Calculated properties

| Crystal | System | Method | Remark | Result |
|---|---|---|---|---|
| polar orthorhombic (Pca21) ZrO2 with Y on 12.5% of the cation sites and compensating vacancies on 3.12% of the O sites | stress-free, one quasi-random Zr28Y4O62 cell, single domain, axis 1 the long one and 3 along the polarization as counted from fluorite | PBEsol | not checked against measurements; a more distorted form of the stress-free polar phase is lower | e33 piezoelectric coefficient -0.97 C/m2; e31 piezoelectric coefficient -0.25 C/m2; e32 piezoelectric coefficient -1.15 C/m2; e15 piezoelectric coefficient 0.02 C/m2; e24 piezoelectric coefficient 0.81 C/m2 |
| orthorhombic Pca21 HfO2 in which Al takes 12.5% of the metal sites by filling one adjacent metal plane after another normal to the a axis and 3.12% of the O atoms are removed to balance the charge | at zero stress, Hf28Al4O62 supercell without domain walls, tensor axes: 1 long axis, 3 along P (P = 0 in fluorite) | HSE06 | not checked against measurements; the polar phase is strongly distorted | e33 piezoelectric coefficient -2.74 C/m2; e31 piezoelectric coefficient -3.57 C/m2; e32 piezoelectric coefficient -1.89 C/m2; e15 piezoelectric coefficient -0.42 C/m2; e24 piezoelectric coefficient 0.23 C/m2 |
| w-ZnO:Cd with Cd at 16.7% of cation sites | zero stress, one Zn40Cd8O48 special quasirandom structure (SQS), single-domain | r2SCAN | not checked against measurements | e33 piezoelectric coefficient 1.34 C/m2; e31 piezoelectric coefficient -0.65 C/m2; e15 piezoelectric coefficient -0.51 C/m2; e31,f piezoelectric coefficient of a substrate-clamped film -1.40 C/m2 |
| w-AlN:Gd with Gd at 33.3% of cation sites | (0001) layer biaxially strained by -3%, one quasi-random Al32Gd16N48 structure, one polar domain | LDA | not checked against measurements | e33 piezoelectric coefficient 1.13 C/m2; e31 piezoelectric coefficient -0.91 C/m2; e15 piezoelectric coefficient -0.84 C/m2; e31,f piezoelectric coefficient of a substrate-clamped film -1.44 C/m2 |
| wurtzite GaN with Be on 16.7% of the cation sites and Sn on 16.7% of the cation sites | stress-free, one quasi-random Ga32Be8Sn8N48 cell, single domain | PBEsol | not checked against measurements | e33 piezoelectric coefficient 0.86 C/m2; e31 piezoelectric coefficient -0.44 C/m2; e15 piezoelectric coefficient -0.28 C/m2; e31,f piezoelectric coefficient of a substrate-clamped film -0.67 C/m2 |
| polar orthorhombic (Pca21) ZrO2 with Er on 6.25% of the cation sites and compensating vacancies on 1.56% of the O sites | (111) film, +2% biaxial strain, Zr30Er2O63 SQS cell, single domain, axis 1 = long axis, axis 3 ∥ P (fluorite reference) | LDA | not checked against measurements | e33 piezoelectric coefficient -1.28 C/m2; e31 piezoelectric coefficient -1.08 C/m2; e32 piezoelectric coefficient -1.64 C/m2; e15 piezoelectric coefficient -0.13 C/m2; e24 piezoelectric coefficient 0.87 C/m2 |
| polar orthorhombic (Pca21) HfO2 with Nd on 6.25% of the cation sites and compensating vacancies on 1.56% of the O sites | (001) film, +2% biaxial strain, Hf30Nd2O63 SQS cell, single domain, axis 1 = long axis, axis 3 ∥ P (fluorite reference) | r2SCAN+rVV10 | not checked against measurements | e33 piezoelectric coefficient -2.12 C/m2; e31 piezoelectric coefficient -2.99 C/m2; e32 piezoelectric coefficient -1.89 C/m2; e15 piezoelectric coefficient -0.63 C/m2; e24 piezoelectric coefficient 0.37 C/m2 |
| polar orthorhombic (Pca21) ZrO2 with Sm on 12.5% of the cation sites and compensating vacancies on 3.12% of the O sites | zero external stress, one Zr28Sm4O62 SQS supercell, one domain, index 1 for the long axis and 3 for the polar axis, pointing along P relative to fluorite | HSE06 | not checked against measurements; a more distorted form of the stress-free polar phase is lower | e33 piezoelectric coefficient -0.78 C/m2; e31 piezoelectric coefficient -0.69 C/m2; e32 piezoelectric coefficient -0.97 C/m2; e15 piezoelectric coefficient -0.06 C/m2; e24 piezoelectric coefficient 0.74 C/m2 |
| wz-GaN:Zn,Si with 16.7% Zn and 16.7% Si as percentages of all cation sites | (0001) layer biaxially strained by +2%, one quasi-random Ga32Zn8Si8N48 structure, one polar domain | PBEsol | not checked against measurements | e33 piezoelectric coefficient 0.99 C/m2; e31 piezoelectric coefficient -0.20 C/m2; e15 piezoelectric coefficient -0.18 C/m2; e31,f piezoelectric coefficient of a substrate-clamped film -0.46 C/m2 |
| polar orthorhombic (Pca21) Hf0.5Zr0.5O2 with Mg on 6.25% of the cation sites and compensating vacancies on 3.12% of the O sites | (001) film at 0% biaxial strain, one quasi-random Hf15Zr15Mg2O62 cell, single domain, axis 1 the long one and 3 along the polarization as counted from fluorite | r2SCAN+rVV10 | not checked against measurements | e33 piezoelectric coefficient -0.73 C/m2; e31 piezoelectric coefficient -0.52 C/m2; e32 piezoelectric coefficient -1.13 C/m2; e15 piezoelectric coefficient 0.06 C/m2; e24 piezoelectric coefficient 0.76 C/m2 |
| polar orthorhombic (Pca21) ZrO2 with Lu on 6.25% of the cation sites and compensating vacancies on 1.56% of the O sites | (001) film, 0% biaxial strain, Zr30Lu2O63 SQS cell, single domain, axis 1 = long axis, axis 3 ∥ P (fluorite reference) | PBEsol | not checked against measurements | e33 piezoelectric coefficient -1.34 C/m2; e31 piezoelectric coefficient -1.17 C/m2; e32 piezoelectric coefficient -1.59 C/m2; e15 piezoelectric coefficient -0.19 C/m2; e24 piezoelectric coefficient 0.75 C/m2 |
| wz-AlN:In,Y with 12.5% In and 12.5% Y as percentages of all cation sites | zero stress, one Al36In6Y6N48 special quasirandom structure (SQS), single-domain | r2SCAN | not checked against measurements | e33 piezoelectric coefficient 1.65 C/m2; e31 piezoelectric coefficient -0.67 C/m2; e15 piezoelectric coefficient -0.38 C/m2; e31,f piezoelectric coefficient of a substrate-clamped film -1.31 C/m2 |
| wurtzite GaN with Mg on 25% of the cation sites and Hf on 25% of the cation sites | stress-free, one quasi-random Ga24Mg12Hf12N48 cell, single domain | HSE06 | not checked against measurements | e33 piezoelectric coefficient 2.51 C/m2; e31 piezoelectric coefficient -0.47 C/m2; e15 piezoelectric coefficient -0.23 C/m2; e31,f piezoelectric coefficient of a substrate-clamped film -2.11 C/m2 |
| polar orthorhombic (Pca21) Hf0.5Zr0.5O2 with Al on 12.5% of the cation sites and Ta on 12.5% of the cation sites | stress-free, one quasi-random Hf12Zr12Al4Ta4O64 cell, single domain, axis 1 the long one and 3 along the polarization as counted from fluorite | r2SCAN+rVV10 | not checked against measurements; functionals disagree widely | e33 piezoelectric coefficient -2.08 C/m2 |
| polar orthorhombic (Pca21) Hf0.5Zr0.5O2 with Y on 6.25% of the cation sites and compensating vacancies on 1.56% of the O sites | (001) film, -1% biaxial strain, Hf15Zr15Y2O63 SQS cell, single domain, axis 1 = long axis, axis 3 ∥ P (fluorite reference) | LDA | not checked against measurements | e33 piezoelectric coefficient -1.28 C/m2; e31 piezoelectric coefficient -0.56 C/m2; e32 piezoelectric coefficient -1.50 C/m2; e15 piezoelectric coefficient 0.00 C/m2; e24 piezoelectric coefficient 0.80 C/m2 |
| polar orthorhombic (Pca21) Hf0.5Zr0.5O2 with Co on 3.12% of the cation sites and compensating vacancies on 1.56% of the O sites | stress-free, one quasi-random Zr16Hf15CoO63 cell, single domain, axis 1 the long one and 3 along the polarization as counted from fluorite | PBEsol | not checked against measurements | e33 piezoelectric coefficient -1.36 C/m2; e31 piezoelectric coefficient -1.48 C/m2; e32 piezoelectric coefficient -1.62 C/m2; e15 piezoelectric coefficient -0.23 C/m2; e24 piezoelectric coefficient 0.69 C/m2 |
| wz-AlN:Mg,Ta with 16.7% Mg and 8.33% Ta as percentages of all cation sites | (0001) layer biaxially strained by +3%, one quasi-random Al36Mg8Ta4N48 structure, one polar domain | r2SCAN+rVV10 | not checked against measurements | e33 piezoelectric coefficient 2.72 C/m2; e31 piezoelectric coefficient -0.43 C/m2; e15 piezoelectric coefficient -0.09 C/m2; e31,f piezoelectric coefficient of a substrate-clamped film -1.99 C/m2 |
| wurtzite GaN:Zr with 6.25% cation-site substitution and 2.08% of cation sites vacant for charge compensation | zero stress, one Ga44Zr3N48 special quasirandom structure (SQS), single-domain | PBEsol | not checked against measurements | e33 piezoelectric coefficient 0.90 C/m2; e31 piezoelectric coefficient -0.39 C/m2; e15 piezoelectric coefficient -0.30 C/m2; e31,f piezoelectric coefficient of a substrate-clamped film -0.65 C/m2 |
| w-AlN:La with La at 8.33% of cation sites | zero stress, one Al44La4N48 special quasirandom structure (SQS), single-domain | r2SCAN+rVV10 | not checked against measurements | e33 piezoelectric coefficient 1.50 C/m2; e31 piezoelectric coefficient -0.59 C/m2; e15 piezoelectric coefficient -0.44 C/m2; e31,f piezoelectric coefficient of a substrate-clamped film -1.07 C/m2 |
| wz-AlN:Be,Hf with 12.5% Be and 12.5% Hf as percentages of all cation sites | zero stress, one Al36Be6Hf6N48 special quasirandom structure (SQS), single-domain | r2SCAN+rVV10 | not checked against measurements | e33 piezoelectric coefficient 2.31 C/m2; e31 piezoelectric coefficient -0.77 C/m2; e15 piezoelectric coefficient -0.20 C/m2; e31,f piezoelectric coefficient of a substrate-clamped film -1.81 C/m2 |
| wz-AlN:Zn,Zr with 8.33% Zn and 8.33% Zr as percentages of all cation sites | (0001) layer biaxially strained by 0%, one quasi-random Al40Zn4Zr4N48 structure, one polar domain | LDA | not checked against measurements | e33 piezoelectric coefficient 1.95 C/m2; e31 piezoelectric coefficient -0.73 C/m2; e15 piezoelectric coefficient -0.37 C/m2; e31,f piezoelectric coefficient of a substrate-clamped film -1.50 C/m2 |
| wurtzite AlN with Zr on 6.25% of the cation sites and compensating vacancies on 2.08% of the cation sites | (0001) film at +2% biaxial strain, one quasi-random Al44Zr3N48 cell, single domain | r2SCAN | not checked against measurements | e33 piezoelectric coefficient 2.42 C/m2; e31 piezoelectric coefficient -0.48 C/m2; e15 piezoelectric coefficient -0.13 C/m2; e31,f piezoelectric coefficient of a substrate-clamped film -1.45 C/m2 |
| polar o-ZrO2 with 6.25% of the cations replaced by Ce | (111) film, +1% biaxial strain, Zr30Ce2O64 SQS cell, single domain, axis 1 = long axis, axis 3 ∥ P (fluorite reference) | LDA | not checked against measurements | e33 piezoelectric coefficient -1.68 C/m2; e31 piezoelectric coefficient -1.31 C/m2; e32 piezoelectric coefficient -1.69 C/m2; e15 piezoelectric coefficient -0.16 C/m2; e24 piezoelectric coefficient 0.80 C/m2 |
| wurtzite Al0.75Sc0.25N with Ca on 6.25% of the cation sites and compensating vacancies on 2.08% of the N sites | stress-free, one quasi-random Al33Sc12Ca3N47 cell, single domain | PBEsol | not checked against measurements | e33 piezoelectric coefficient 2.67 C/m2; e31 piezoelectric coefficient -0.66 C/m2; e15 piezoelectric coefficient -0.35 C/m2; e31,f piezoelectric coefficient of a substrate-clamped film -2.26 C/m2 |
| wurtzite GaN with Lu on 8.33% of the cation sites | (0001) film at -1% biaxial strain, one quasi-random Ga44Lu4N48 cell, single domain | PBEsol | not checked against measurements | e33 piezoelectric coefficient 0.80 C/m2; e31 piezoelectric coefficient -0.54 C/m2; e15 piezoelectric coefficient -0.34 C/m2; e31,f piezoelectric coefficient of a substrate-clamped film -0.79 C/m2 |